DFT results

When As substituting for S (next to 4 Cd) in Cd4ZnS4Te (I-4m2) (1 in 12) is calculated with DFT-r2SCAN, the substitutional energy is 2.20 eV.
When the N_O defect in rhombohedral BaB2GeO6 (#148) (1 in every 24 substituted) is calculated with r²SCAN+rVV10, the substitutional energy is 4.81 eV.
When the Si_In defect in tetragonal Rb2KInF6 (1 in every 4 substituted) is calculated with MACE-MPA-0 (machine-learned potential), the substitutional energy is -2.73 eV.
When the W_Sc defect in Heusler ScCu2Ga (1 in every 8 substituted) is calculated with DFT-PBEsol, the substitutional energy is 2.63 eV.